Simulation summary

r²SCAN run on NbGeC₂ (P3m1), ε_biax = +2% in the (0001) plane finished: cell parameter a = 3.369 Å, lattice parameter c = 22.02 Å, density = 5.817 g/cc, mean nearest-neighbour distance = 2.034 Å, minimum first-shell distance around C = 2.002 Å, distance from carbon to the furthest atom in its first coordination sphere = 2.170 Å
HSE06 run on Pt₂MnSe₆ (C2/m), ferromagnetic finished: largest local magnetic moment (spin contribution) = 3.766 μ_B
r²SCAN run on Sc₂Ba₂O₅ (P4/mmm) finished: c33 = 163.3 GPa, c44 = 53.68 GPa, Hill-averaged Poisson ratio = 0.312
AM05 run on Sc6TeSe (Amm2), +3% biaxial strain in the (001) plane (remark: doubtful: the average over energy may be far from the value at the Fermi level itself, and can even change the other way) finished: electronic DOS in a window of about ±0.2 eV centered on the Fermi energy = 1.273 states/eV per atom
SevenNet-l3i5 (machine-learned potential) run on Pt₂Sn₃Se₁₀ (P-3m1) (remark: doubtful: it includes the strain energy of another functional's geometry) finished: formation energy = -0.35 eV atom⁻¹
LDA run on RuNbLiSi (F-43m) finished: Hill-averaged Poisson ratio = 0.291, longitudinal wave speed cL in a polycrystal = 6.770 km/s, S-wave velocity of the polycrystalline material = 3.675 km/s, ΘD (elastic) = 517.4 K
rVV10+SOC run on NiO2 (I41/amd) (remark: doubtful: it includes the strain energy of another functional's geometry) finished: energy per atom referenced to the P-3m1 structure = 180.7 meV atom⁻¹
r²SCAN run on Mg₆S₅Te (C2) finished: cell volume per atom = 24.3 A^3/atom
PBEsol run on MnCo5P (P4/mmm) finished: magnetic moment per atom = 0.29 Bohr magnetons per atom
r2SCAN-L run on TaSe2 (Fmm2), +1% biaxial strain in the (010) plane finished: electronic DOS in a window of about ±0.2 eV centered on the Fermi energy = 0.833 states/eV per atom, average vF = 2.494 10⁵ m/s
optB88-vdW run on C6H18AlCl3N2 (Pnma) finished: computed E_gap = 6.35 eV
HSE06 run on CdZnTe2 (Pmn21) finished: cell volume per atom = 32.0 A^3/atom
PBEsol+SOC run on Cm₃CdO₄ (R-3m) (remark: doubtful) finished: electronic DOS in a window of about ±0.4 eV centered on the Fermi energy = 0.580 states/eV per atom
vdW-DF-cx run on Mo₃SnSe₆Te₂ (P3m1), under an applied pressure of 4.5 GPa finished: electronic DOS in a window of about ±0.4 eV centered on the Fermi energy = 0.606 states/eV per atom
PET-OMat-S (machine-learned potential) run on Ag₃Ti₂ (I4/mmm) finished: lowest zone-center optical phonon frequency (negative if imaginary) = 91.39 1/cm
r²SCAN run on Pt3In (I4/mmm) finished: cell parameter a = 4.080 Å, lattice parameter c = 7.833 Å, density = 17.83 g/cc, mean nearest-neighbour distance = 2.828 Å, minimum first-shell distance around In = 2.828 Å, distance from indium to the furthest atom in its first coordination sphere = 2.885 Å [expt.: Pt3In (yixunite, Pm-3m): density = 18.33 g/cm³ (given as specific gravity)]
evGW@r2SCAN run on SiH₄ (C2/c), under an applied pressure of 2 GPa finished: computed E_gap = 8.80 eV
r2SCAN+rVV10 run on C5H4N2O2 (P21/m) finished: computed minimum direct energy gap = 3.097 eV
PBEsol+DMFT run on InCo₃Mn₂ (Cmmm) finished: max. long-lived d moment (PM state) = 3.316 μ_B, largest instantaneous d-electron local moment = 3.523 μ_B
r²SCAN run on Sn₂NiCo₄Au (Amm2) finished: electronic DOS in a window of about ±0.2 eV centered on the Fermi energy = 0.758 states/eV per atom, spin polarization near EF = -48.11 %, largest local magnetic moment (spin contribution) = 1.423 μ_B
MACE-MPA-0 (machine-learned potential) run on Hf₂PbBaO₆ (Pmm2), strained +2.25% in shear between [001] and [010] finished: ΔE vs. the undeformed cell = 1.751 meV atom⁻¹, shear stress τ = 1.686 GPa
r²SCAN run on Al₄CuIr₂ (R-3m) finished: cell volume per atom = 14.6 A^3/atom
vdW-DF-C09 run on PdIrLaSb₂ (P4/nmm) finished: electronic DOS in a window of about ±0.2 eV centered on the Fermi energy = 0.409 states/eV per atom
rev-vdW-DF2 run on Al₃Ga₅Se₅S₃ (P3m1) finished: direction-averaged hole mass mh (harmonic mean) = 0.424 m₀